Compound; System; Functional; Remark; Result
a-GeSe2; reaction Se-Se + H2S → Se-SH + H-Se of one molecule with one Se-Se bond, at one 2.36 Å bond picked as typical, with the attacked Se bonded to 1 Se and 1 Ge, and the leaving Se to 1 Ge and 1 Se at an angle of 98° to the bond; transition-state theory on r²SCAN+rVV10; "not checked against measurements; a learned potential made the glass; other bonds change too; the highest of 2 saddles; no tunnelling or back reaction"; log10 of the attempt frequency in s⁻¹ at 900 °C, including the zero-point energy factor 12.0
the aqueous cleavage of the Si-O bond of Si(OSiH3)(OH)2-OH (a cluster model of SiO2) by H2F3⁻; 3 further explicit waters, etchant at 1 mol/L, an alternative to the lowest path found, associative path; ωB97M-V/SMD//B3LYP-D4; this method missed its lab check; Δ‡G at 25 °C (greatest increase from the reactants or any preceding local minimum) 45.6 kJ/mol
Al–O bond cleavage in the aluminum silicate cluster model Al(OH)2(H2O)–OSi(OH)3 by HF with H3O⁺ in aqueous solution; microsolvated by 3 additional H2O, c(preassociated etchant) = 1 mol/L, entering ligand first adds to the metal center; ωB97M-V/SMD//B3LYP-D4; "this method missed its lab check; the metal has fewer neighbors than in many solids, so may react far more easily than its film; the metal may hold too few waters; ωB97M-V's barriers on metals are below measured ones; forms with a further bridge, which can be much lower, were left out"; "Δ‡G at 25 °C (greatest increase from the reactants or any preceding local minimum) 66.2 kJ/mol; log10 of the per-bond transition state theory rate in s⁻¹ at 25 °C with 1 M preformed etchant complex 1.2"
oxygen interstitial in low-density a-InGaZnO4 with a density of 5.53 g cm⁻³; site whose relaxed q = 0 state is a peroxy group, bonds in Å: first O to Ga 1.87 and Zn 1.95, second O to Zn 1.96 and 2.19; HSE06 (relaxed in HSE06); "a learned potential made the glass; not checked against measurements, and a related check on crystals missed; one site in one model; the glass itself moved as HSE06 relaxed it"; "Ec − ε(−/2−) 1.52 eV; ε(−/2−) − Ev 1.26 eV"
P diffusion along the symmetrical [1-10] tilt boundary (Σ = 3, (112) boundary plane) in body-centred cubic Mo; -; r²SCAN; this method missed its lab check; "Ea along [1-10], with any defect formation energy included 3.20 eV; Ea along [11-1], with any defect formation energy included 3.48 eV; activation energy difference relative to bulk diffusion, along the easiest direction -0.84 eV; lowest grain-boundary diffusion activation energy relative to bulk, including the segregation energy -1.31 eV"
pristine Ir(111); "Br atom (bonded to Ti, and to Ir of the surface; one of 3 alike) of intact adsorbed TiBr4, adsorbed at a surface density of 0.98 × 10¹⁴ per cm²"; r²SCAN ΔSCF on r²SCAN+rVV10 geometries; its lab check passed, but had no case like this; EB(Br 3d5/2) (EF = 0, calibrated to one experimental line) 68.57 eV
Co substituting for Al at the Σ5 (310)[001] symmetric tilt grain boundary in L12 Al3Sc; 1.89 solute atoms per nm²; r²SCAN + Landauer transport; "this method missed its lab check on pure metals' clean boundaries; may not be converged"; "increase in resistance-area product over the clean boundary 0.080 fΩ m²; resistance–area product (RA) 1.87 fΩ m²; ⟨R⟩, average electron reflection probability 52.0 %; Landauer conductance per unit area 0.2774 ×10¹⁵ S/m²"
clean (001) face of TiSi2 in the C54 structure; "surface Ti atom (bonded to 8 Si, and to Cl of the adsorbate; 0.1 Å above the adsorbate-free surface's top heavy atom; one of 2 alike) beside reacted PCl3 (split into P (on Si and Ti) and 3 × Cl (on Ti)), adsorbed at a surface density of 0.64 × 10¹⁴ per cm²"; RPBE ΔSCF on r²SCAN+rVV10 geometries; "its lab check passed, but had no case like this; the thin slab distorts; the surface is metastable, as it has a lower form; other products may be lower"; Ti 2p3/2 binding energy shift relative to the substrate peak 0.81 eV